Formula; Space group; System; Method; Remark; Result; measured
InB₂NSb₂; P3m1, no. 156; on the lattice of GaB2NSb2; r²SCAN+SOC; -; average DOS within approximately ±0.2 eV of the Fermi level 0.059 states/eV per atom; -
Cr₅Fe; Cmmm, no. 65; -; DFT (LDA); -; "average DOS within approximately ±0.2 eV of the Fermi level 1.019 states/eV per atom; spin polarisation near the Fermi level 25.30 %; maximum spin magnetic moment on a single atom 1.873 μB"; -
Ta₃Co₃Cu₄; P3m1, no. 156; -; MACE-MPA-0 (machine-learned potential); -; ΔH_f 0.3 eV/atom; -
FePt₃; P4/mmm, no. 123; -; OFR2; not the ground state; "average DOS within approximately ±0.2 eV of the Fermi level 0.972 states/eV per atom; ⟨v_F⟩ 4.245 10⁵ m/s; spin polarisation near the Fermi level -0.15 %; maximum spin magnetic moment on a single atom 3.068 μB"; FePt3 (Cu3Au type, Pm-3m): ordered moment 3.3 μB (for Fe, 0 K, saturation moment)
Ge₂Sn₄Se₅Te; P3m1, no. 156; -; DFT-r2SCAN; -; ΔH_f -0.3 eV/atom; -
Sn3PtS7Te; R3m; +3% uniaxial strain along [0001]; vdW-DF-C09; -; directional harmonic mean hole mass ⟨1/m_h*⟩⁻¹ 0.933 m0; -
2H-TaSe2; P63/mmc; -2% uniaxial strain along [11-20]; OFR2; -; computed electronic band gap 0.0 eV; unstrained TaSe2 (2H, P63/mmc): band gap 0 eV (a metal, no gap)
Sn₂Zr₂O; P4/mmm, no. 123; -; DFT-PBEsol; without LO-TO splitting; highest-frequency Γ mode without LO–TO splitting 446 cm⁻¹; -
Ir₃AgCu₄; Cm, no. 8; -0.5% biaxial strain in the (001) plane; PET-OMAD-S (machine-learned potential); -; V/N 13 Å3/atom; -
Hf₄SnS₃Se₇; P3m1, no. 156; -; r²SCAN+D3(BJ); -; ΔH_f -1.4 eV/atom; -
Sn₂Ge₂SeSTe₂; Pm, no. 6; at 2 GPa; PET-OMat-S (machine-learned potential); -; V/N 26 Å3/atom; -
TlLuTe₂; P6₃/mmc, no. 194; on the lattice of CsLuTe2; DFT-HSE06; -; computed electronic band gap 1.3 eV; -
GdAgOSe; P4/nmm, no. 129; -; DFT-r2SCAN; -; average electron effective mass 0.24 m0; -
Sr₂SnO₄; P4₂/ncm, no. 138; -; DFT-PBEsol; -; V/N 15 Å3/atom; -
ZrMn6GaPb5; P-6m2; -; HISS; not the ground state; computed electronic band gap 0.0 eV; -
Nb₃Cr₅; Im3̄m, no. 229; -; DFT-HSE06; doubtful: it includes the strain energy of another functional's geometry; ΔH_f 0.7 eV/atom; -
NaLi₂Y₃S₆; C2/m, no. 12; -; PET-OMat-S (machine-learned potential); -; bulk modulus K 46 GPa; -
Ba₃CdO₄; Amm2, no. 38; on the lattice of Ba3PbO4; DFT-PBEsol; -; computed electronic band gap 0.3 eV; -
Sc2IrNi2Pt; C2/c; -; PET-OMat-S (machine-learned potential); -; V/N 15 Å3/atom; -
RbBrF; I4/mmm, no. 139; -; DFT-PBEsol; -; "directional harmonic mean hole mass ⟨1/m_h*⟩⁻¹ 2.084 m0; shear modulus (VRH average) 8.55 GPa; E_Hill 22.64 GPa; elastic tensor component C11 31.36 GPa; elastic tensor component C12 12.59 GPa"; -
MoIrCu₂Al₂; Fmm2, no. 42; -; DFT-PBEsol; -; average DOS within approximately ±0.2 eV of the Fermi level 0.567 states/eV per atom; -
FeCo₂Sn; P4/mmm, no. 123; +1.6% biaxial strain in the (001) plane; optPBE-vdW; -; "average DOS within approximately ±0.2 eV of the Fermi level 0.677 states/eV per atom; ⟨v_F⟩ 2.952 10⁵ m/s; spin polarisation near the Fermi level -39.87 %; maximum spin magnetic moment on a single atom 2.882 μB; energy relative to the unstrained structure 2.545 meV/atom; mean in-plane normal stress in the tension-positive convention 2.205 GPa"; -
BaSr₂Hg₄; Immm, no. 71; -; DFT-r2SCAN; -; V/N 33 Å3/atom; -
Ti10Mn8FeCo; I4/mmm; -; DFT-PBEsol; doubtful; average DOS within approximately ±0.4 eV of the Fermi level 1.063 states/eV per atom; -